We ran DFT (PBEsol) on a film, in (001) orientation, of Ir1 Rh2 (slab thickness of about 11 Å) and found that its density of states N(E) averaged over approximately EF ± 0.2 eV is 1.277 states/eV per atom.
We ran r2SCAN+SOC on the Pd2 Pt3(110) surface (I4/mmm) (3.9 Å slab) and found that its workfunction is 5.50 eV.
When the Co1 Mg1 O3(0001) surface (R-3) (13.5 Å slab) is calculated with r2SCAN meta-GGA, the maximum atom-resolved spin moment is 0.748 Bohr magnetons.
When a Ta-on-Sc substitution in Pt2 Sc1 Si2 (P4/nmm) (1 of 8 replaced) is calculated with r2SCAN+SOC (remark: doubtful: it includes the strain energy of another functional's geometry), the substitutional energy is 2.44 eV.
When a neutral Cd self-interstitial in Cd4 S6 Se1 Zn3 (R3m) (42-atom cell, chemical potentials of the pure elements) is calculated with optPBE-vdW (remark: doubtful: it includes the strain energy of another functional's geometry), the energy of formation is 2.42 eV.
When Cd1 Na2 O4 Ti1 (I-4) is calculated with DD-r2SCANH, the calculated maximum gap around the Fermi energy is 5.918 eV and the calculated gap between the highest occupied and lowest unoccupied levels is 5.918 eV.
When the Fe4 Ga4 Y3(001) surface (I-43m) (7.3 Å slab) is calculated with DFT (PBEsol), the mean nearest-neighbour distance is 2.489 angstrom, the distance between the top and bottom atomic planes of the slab is 6.479 angstrom and the shortest interatomic distance d_min is 2.214 angstrom.
We ran optPBE-vdW on a sheet of TaSn3S8 (C2/m) (2 layers) and found that its density of states N(E) averaged over approximately EF ± 0.2 eV is 0.165 states/eV per atom.